B3LYP-D4/C-PCM run on second transition state in the aqueous cleavage of the Si-N bond of Si(NHSiH3)3-NH2 (a cluster model of silicon nitride) by HF with acetic acid, 3 further explicit waters, etchant at 1 mol/L, its parts already together, associative path; at this point: Si-N breaks finished: Si–N distance to the leaving group = 2.697 angstrom, imaginary frequency magnitude = 108 cm⁻¹
DD-RSH-CAM + a hydrogenic model with r²SCAN's band mass run on rhombohedral indium gallium zinc oxide [R3m], bromine-on-oxygen substitution (BrO), site 3a, local environment Ga: 1, Zn: 3, mean bond length at the site 1.98 Å (remark: the host's gap may be too wide; this method missed its lab check) finished: (+1/0) charge transition level above the VBM = 4.44 eV, (+1/0) charge transition level below the CBM = 0.03 eV
ωB97M-V//ωB97X-D3(BJ) run on gaseous SiMe2Et, name: ethyldimethylsilicon finished: Si 3p AO contribution to the excess-electron MO (optimized anion) = 60 %, Si 3s AO contribution to the excess-electron MO (optimized anion) = 18 %, H 1s AO contribution to the excess-electron MO (optimized anion) = 9 %, C 2p AO contribution to the excess-electron MO (optimized anion) = 6 %, excess-electron orbital weight outside the occupied free-atom shells (relaxed anion) = 4 %, root-mean-square (RMS) radius of the orbital occupied by the extra electron in the geometry-optimized anion = 2.0 angstrom
rev-vdW-DF2 run on substitutional Ni at the Al site 2.1 Å below the Al/Co-terminated CoAl(110) surface (remark: magnetic, but relaxed without spin) finished: vertical position of Ni above the clean surface's outermost atoms = -2.14 angstrom, shift of Ni from its lattice site = 0.02 angstrom, Ni–Co nearest-neighbour distance = 2.36 angstrom, Ni–Al nearest-neighbour distance = 2.78 angstrom, Bader charge of the nickel atom = -0.20 e, largest shift in a host atom's position = 0.05 angstrom
r²SCAN+rVV10//rev-vdW-DF2 run on NH2* on Rh(111) at an acac precoverage of 1.3 nm⁻², 1.57 nm² cell, acac: acetylacetonate (remark: the same calculation in rev-vdW-DF2 missed its lab check on clean surfaces; the slab's lower magnetic state isn't used; the clean surface's cell may differ in width) finished: ΔE_ads relative to the clean surface (positive = weaker adsorption) = -0.03 eV
r²SCAN+rVV10 run on AlN(0001) with three NH2 and one NH3 per four outermost Al atoms, one on each, C atom (in C4HF5; bonded to H and 2 C) of reacted hexafluorobutadiene (split into C4HF5 (with H from the slab, on N) and F (with no bond to the surface)), 1.00 nm⁻² coverage (remark: the slab has an unscreened polarization field; other products may be lower) finished: bond length d(C-H) = 1.08 angstrom, smallest bonded C–C distance = 1.32 angstrom, largest bonded C–C distance = 1.51 angstrom, vertical offset Δz from the highest non-H atom of the pre-adsorption surface = 2.3 angstrom
HSE06 ΔSCF on r²SCAN+rVV10 geometries run on dehydrated amorphous SiO2 with strained, exposed Si sites and 1.4 free OH/nm², F atom (in FXe; bonded to Xe; accepting an H bond from O) of reacted XeF2 (split into FXe (on O) and F (on Si)), 0.69 nm⁻² coverage (remark: its lab check passed, but had no case like this; one small patch, and a learned potential made the glass; the surface is metastable, as it has a lower form; other products may be lower) finished: E_B(F 1s) (adsorbate-free surface E_vac = 0, calibrated to one experimental line) = 690.11 eV
optB88-vdW//rev-vdW-DF2 run on atomic Ni adsorbed on Ni/Si-terminated NiSi(111) precovered with 13.0 Si per nm², lateral cell area: 1.16 nm² (remark: the same calculation in rev-vdW-DF2 missed its lab check on clean surfaces) finished: ΔE_f (reference: Ni(s)) = -0.33 eV, ΔE_ads relative to the clean surface (positive = weaker adsorption) = 0.15 eV
rev-vdW-DF2 run on C2H4* → 2 CH2* on the Si-terminated TiSi(210) surface (b < c < a) (remark: this method missed its lab check) finished: intrinsic activation energy of the surface step, from the adsorbed reactant = 1.08 eV, apparent activation energy relative to the gas-phase reactant = 0.31 eV
PBEsol (partly with r²SCAN force constants) + T-matrix and Boltzmann transport run on beta-silicon carbide, titanium-on-carbon substitution (TiC), q = +2, Ti relaxed off-site to a vacancy–interstitial-like geometry, no electron–phonon scattering, defect density 1e20 cm⁻³ (remark: the same calculation in r2SCAN missed its lab check on dopants that give free carriers; the defect's scattering is probably a little low; may not be converged in the phonon mesh; from a small supercell, whose images affect the defect strongly) finished: decrease in the lattice contribution to the thermal conductivity at 300 K = 65 %, 1/κ_defective − 1/κ_pristine at 300 K = 3.8 m K/kW
r²SCAN+rVV10 run on a free-standing (001) film of 6 cation layers cut from θ (C2/m) Al2O3, indexed on a 11.8 × 2.9 × 5.6 Å cell, 2×1 cell, with 1 × (O added as a peroxide) on each face per 34 Å² cell (remark: not checked against measurements) finished: in-plane surface stress τ in the direction of the 5.81 Å cell vector (positive in tension) = 4.48 N/m, surface stress σ_s perpendicular to the 5.81 Å cell vector (negative if compressive) = 4.47 N/m, surface shear stress magnitude along the 5.81 Å cell vector = 0.14 N/m
ωB97M-V/C-PCM//B3LYP-D4 with no outer waters and a literature proton hydration energy run on aqueous half-reaction [VO2Cl(OH)]⁻ + H2O + e⁻ ⇌ [VOCl(OH)3]²⁻ (remark: the same calculation in ωB97M-V/SMD missed its lab check) finished: standard reduction potential E° versus the standard hydrogen electrode = -0.18 V
ωB97M-V/C-PCM//B3LYP-D4 run on reaction Br2 + In(OH)2(NH2)(H2O) → NH2Br + InBr(OH)2(H2O) in aqueous solution, 1 M in pure H2O, no dissociation, no explicit solvent waters (remark: checked against only a few measurements) finished: ΔG_rxn at 25 °C = -21.8 kJ mol⁻¹
CCSD(T) with measured sublimation enthalpies and rev-vdW-DF2's formation energy of the solid run on the reaction Nb(CH3O)5(g) + 2 SiCl4(g) → NbSi2(s) + 5 CO(g) + 7/2 H2(g) + 8 HCl(g) finished: ΔH_r at 298 K = 11.64 eV
DD-PBE0 run on O-site Cl dopant in amorphous InGaZnO (In/Ga/Zn = 1/3/6), on the O site with neighbors In (2.12 Å), Zn (2.15 Å), In (2.29 Å) and In (2.41 Å) in the pristine host (remark: a learned potential made the glass; not checked against measurements; one site in one model; includes a lasting rearrangement of the glass) finished: reaction energy E_r for occupying the vacant O site from ½Cl2 (charge state going from 0 to +1, electron chemical potential at the CBM, negative if downhill) = -2.12 eV, reaction energy E_r for occupying the vacant O site from ½Cl2 (charge state going from +2 to +1, electron chemical potential at the CBM, negative if downhill) = -2.96 eV
ωB97M-V without VV10//ωB97X-D3(BJ) run on gaseous HfCl4(CO), name: carbonyltetrachlorohafnium finished: total dipole moment = 2.43 D
ωB97X-D3(BJ) run on gaseous Mo(OAc)2⁺, quartet, cation of: bis(acetato)molybdenum finished: stockholder (Hirshfeld) charge on Mo = 0.95 e, Hirshfeld charge on each acetato ligand = 0.02 e, Hirshfeld spin population ρ_spin(Mo) = 2.73, Hirshfeld spin population on each acetato ligand = 0.14
r2SCAN run on monoclinic ordered Sc0.125Al0.875N [Cm], molybdenum-on-scandium substitution (MoSc), ordered alloy finished: net atomic charge of Mo from Bader analysis, defect charge state +3 = 2.33 e, net atomic charge of Mo from Bader analysis, defect charge state +2 = 2.10 e, net atomic charge of Mo from Bader analysis, defect charge state +1 = 1.83 e, net atomic charge of Mo from Bader analysis, defect charge state -1 = 1.03 e, net atomic charge of Mo from Bader analysis, defect charge state -2 = 0.68 e
RPBE on rescaled rev-vdW-DF2 geometries run on Si substituting for one Pd atom at a depth of 4.5 Å in Pd(111) (remark: the same calculation in rev-vdW-DF2 missed its lab check on pure metals) finished: substitution energy of Si for Pd relative to bulk Si and bulk Pd = -1.83 eV
HSE06 ΔSCF on r²SCAN+rVV10 geometries run on bare GaAs(110) surface, S atom (bonded to H and C, and to Ga of the surface) of intact adsorbed EtSH, 0.74 nm⁻² coverage (remark: its lab check passed, but had no case like this) finished: E_B(S 2p3/2) (adsorbate-free surface E_vac = 0, calibrated to one experimental line) = 168.60 eV
r2SCAN run on monoclinic hafnia, nitrogen–nitrogen defect pair (N_i–N_i), charge +2, at a 3-fold site of O, C1 symmetry, atom: the other of the defect's two N, with 1 N, 1 O and 4 Hf as neighbours finished: ω_E (stiffest axis, all other atoms clamped) = 1300 cm⁻¹, middle principal Einstein frequency of the atom with the rest of the lattice held fixed = 1047 cm⁻¹, single-atom vibrational frequency in the softest direction with all other atoms frozen = 441 cm⁻¹
r²SCAN+rVV10 run on wurtzite-structure AlN containing 8.33 at.% magnesium and 8.33 at.% silicon relative to total cations, (0001) layer biaxially strained by -1%, one Al40Mg4Si4N48 quasirandom cell, no configurational averaging (remark: this method missed its lab check) finished: kt² = 5.1 %
r²SCAN+rVV10 run on isolated Ru adatom on Ru(0001) with 0.25 ML of W substituted into the surface layer (remark: this method missed its lab check on metal adatoms; the program warned about an electronic state; the added element's arrangement is assumed) finished: adatom binding energy relative to the free atom (negative = bound) = -5.530 eV
HSE06 on r²SCAN geometries run on ZrN [Fm-3m], Si migration by the vacancy mechanism, on N's site, paired with a vacancy of N (remark: not checked against measurements; a hybrid on so coarse a k-mesh is unreliable in a metal; activation energies built on it missed their lab check) finished: migration energy for three-dimensional diffusion = 3.38 eV, highest saddle-point energy for solute jumps, relative to the most stable solute–vacancy pair = 3.38 eV
r2SCAN run on wurtzite Al0.75Sc0.25N doped with 8.33% B on the cation sites, σ = 0, single SQS configuration, Al32Sc12B4N48 finished: piezoelectrically stiffened longitudinal sound velocity along the c axis = 9.37 km s⁻¹
HSE06 on r²SCAN+rVV10 geometries run on rhombohedral potassium niobium oxide (remark: one mode may be slightly unstable) finished: theoretical band-gap energy = 3.57 eV
r2SCAN run on amorphous In-Ga-Zn-O (In:Ga:Zn = 3:1:2), O atom (bonded to 3 In and 1 Zn; 3.45 Å from the defect) at interstitial H (charge +1; as a hydroxyl; nearest metals Zn at 2.4 Å, In at 2.5 Å, Ga at 2.6 Å, Ga at 2.9 Å and In at 2.9 Å) (remark: not checked against measurements; a learned potential made the glass; includes a lasting rearrangement of the glass; without the cell's charged background, about 0.2 eV higher per unit of positive charge; with the core hole its sign may differ) finished: initial-state O 1s core-level shift (CLS) from the mean O binding energy in the defect-free film = 0.31 eV, defect-induced initial-state shift in the O 1s binding energy of the same atom = 0.20 eV
LC-ωPBE-D3(BJ)/SMD//B3LYP-D4 with no outer waters run on aqueous conversion of [VO(C2H5NO2)(OH)2(H2O)2]⁺ (distorted octahedral, singlet, ligand bound by 1 carboxyl O, protonated at amine N) to [VO(C2H5NO2)(OH)2]⁺ (tetrahedral, singlet, ligand bound by 1 carboxyl O, protonated at amine N), balanced by liquid water; ligand, in any protonation state: glycinate (remark: not checked against measurements) finished: standard Gibbs free energy change at 25 °C = -14.3 kJ mol⁻¹
r2SCAN run on self-trapped holes (a peroxide at charge +2) in amorphous In-Zn oxide (In:Zn = 1:1), on atoms within a few Å of an O site at the top of the valence band, originally bonded to Zn at 2.00 Å, In at 2.09 Å, Zn at 2.09 Å, In at 2.17 Å, Fermi level at the conduction band minimum, against the perfect film (remark: a learned potential made the glass; not checked against measurements, and a related check on crystals missed; one site in one model) finished: formation energy in charge state +2 = 1.58 eV
scalar-relativistic Hartree-Fock run on an isolated pair of neutral Ba atoms, lowest electronic state found, head-on collision, by centre-of-mass energy (remark: not checked against measurements) finished: minimum interatomic separation R_min in a collision at 1000 eV = 0.759 angstrom, minimum interatomic separation R_min in a collision at 3000 eV = 0.540 angstrom
r²SCAN-D4//ωB97X-D3(BJ) run on gaseous SiHFBr2, name: dibromofluorosilane finished: adiabatic ionisation energy = 10.40 eV
optB88-vdW//r²SCAN+rVV10 run on pristine Mo(110), inhibitor layer of diethyl disulfide (bound by Et2S2 → 2 C2H5S*), slab cell with a surface area of 1.54 nm² (remark: r2SCAN+rVV10 missed its lab check on layers' densities and losses) finished: differential adsorption reaction energy per molecule, 0 → 0.7 molecules/nm² (negative = exothermic) = -5.26 eV, differential adsorption reaction energy per molecule, 0.7 → 1.3 molecules/nm² (negative = exothermic) = -5.24 eV, differential adsorption reaction energy per molecule, 1.3 → 2 molecules/nm² (negative = exothermic) = -5.13 eV, differential adsorption reaction energy per molecule, 2 → 2.6 molecules/nm² (negative = exothermic) = -4.29 eV, differential adsorption reaction energy per molecule, 2.6 → 3.3 molecules/nm² (negative = exothermic) = -2.96 eV